Calculated properties

## TaCl5 adsorbed on β-Si3N4(0001) with 6.0 F and 6.0 NH per nm², coverage 0.67 per nm², intact
r²SCAN+rVV10 results
shortest bond from adsorbate Ta to surface F: 2.39 Å
shortest hydrogen bond (N-H···Cl, from the surface's H to the acceptor): 2.49 Å
largest change in Ta-Cl bond length on adsorption: 0.069 Å

## TaF5 adsorbed on fluorinated α-Al2O3(0001), with 15.3 bridging F per nm², coverage 0.73 per nm², intact
r²SCAN+rVV10 results
shortest bond from adsorbate Ta to surface F: 2.80 Å
largest change in Ta-F bond length on adsorption: 0.026 Å